Calculated properties

TASK gives MnNiZn2Te4 (space group Pmm2) a net spin moment of 0.85 μB per atom.